DFT results

[MACE-MPA-0 (machine-learned potential)] Sn₆InRh₄ (I4̄2m) (remark: without LO-TO splitting): ω_max(Γ) = 223 cm⁻¹
[MACE-MPA-0 (machine-learned potential)] AlPd₂ScSr (I4̄m2) (remark: without LO-TO splitting): ω_max(Γ) = 253 cm⁻¹
[PBEsol] Nb₂Ba₂O₇ (C2/m) (remark: without LO-TO splitting): ω_max(Γ) = 880 cm⁻¹
[PBEsol] Fe₆MgGe₄ (R3̄m) (remark: without LO-TO splitting): ω_max(Γ) = 346 cm⁻¹
[MACE-MPA-0 (machine-learned potential)] Al₂NiY (Cmmm) (remark: without LO-TO splitting): ω_max(Γ) = 379 cm⁻¹
[PBEsol] AlRu₃Nb₂ (P4/mmm) (remark: without LO-TO splitting): ω_max(Γ) = 350 cm⁻¹
[PBEsol] Ag2CdSiSe2Te2 (Fmm2) (remark: without LO-TO splitting): ω_max(Γ) = 368 cm⁻¹
[PET-OMAD-S (machine-learned potential)] IrLaGe₂ (Cmcm) (remark: without LO-TO splitting): ω_max(Γ) = 240 cm⁻¹
[PET-OMat-S (machine-learned potential)] MnNiSn (P63/mmc) (remark: without LO-TO splitting): ω_max(Γ) = 233 cm⁻¹
[EAM (force field)] Al₂CuNi (R3m) (remark: doubtful: it relaxed to a cell whose proportions differ from the given one's by over 8%; without LO-TO splitting): ω_max(Γ) = 299 cm⁻¹
[MACE-MPA-0 (machine-learned potential)] MoTi₄ (P2₁/m) (remark: without LO-TO splitting): ω_max(Γ) = 238 cm⁻¹
[r²SCAN] AgSr₂ (C2/m) (remark: without LO-TO splitting): ω_max(Γ) = 110 cm⁻¹
[PBEsol] IrScY (P6̄2m) (remark: without LO-TO splitting): ω_max(Γ) = 272 cm⁻¹
[PBEsol] AlZnCu₄ (C2/m) (remark: without LO-TO splitting): ω_max(Γ) = 320 cm⁻¹
[PET-MAD-S 1.6 (machine-learned potential)] Nb₁₀Ta (C2/m) (remark: without LO-TO splitting): ω_max(Γ) = 184 cm⁻¹
[PBEsol] Hf₄NO (P2₁/c) (remark: without LO-TO splitting): ω_max(Γ) = 541 cm⁻¹
[PBEsol] ordered Ga₀.₈Al₀.₂As (Cm) (remark: without LO-TO splitting): ω_max(Γ) = 359 cm⁻¹
[PBEsol] SnY₂N (R3̄m) (remark: without LO-TO splitting): ω_max(Γ) = 407 cm⁻¹
[PET-OMAD-S (machine-learned potential)] AlCu₄Pt₃ (R3m) (remark: without LO-TO splitting): ω_max(Γ) = 355 cm⁻¹
[SevenNet-l3i5 (machine-learned potential)] Sr2Sn3O8 (C2/m) (remark: without LO-TO splitting): ω_max(Γ) = 581 cm⁻¹
[r²SCAN] VNb₂TaN₄ (P3m1) (remark: without LO-TO splitting): ω_max(Γ) = 639 cm⁻¹
[PBEsol] In₅ZnRh₂ (P4₂/m) (remark: without LO-TO splitting): ω_max(Γ) = 249 cm⁻¹
[PET-OMAD-S (machine-learned potential)] Ir₆Nb₇ (R3̄m) (remark: without LO-TO splitting): ω_max(Γ) = 287 cm⁻¹
[PET-OMat-S (machine-learned potential)] ZnTa₈ (I4/mmm) (remark: without LO-TO splitting): ω_max(Γ) = 175 cm⁻¹